When C on Si's site next to Ti on Si's site in β-Si3N4 [P63/m] (charge +1, spin 1/2, about C1 symmetry, nucleus: N with 3 Si at 1.73 Å, 2.8 Å from the atom with the most spin) is calculated with HSE06 hybrid DFT, the smallest-magnitude principal value of the ¹⁴N hyperfine tensor is 0.31 MHz, the nitrogen-14 hyperfine interaction tensor eigenvalue with the middle absolute value is 0.33 MHz, the largest-magnitude principal value of the ¹⁴N hyperfine tensor is 3.87 MHz and the core-polarization correction to the ¹⁴N Fermi-contact hyperfine coupling is -0.96 MHz.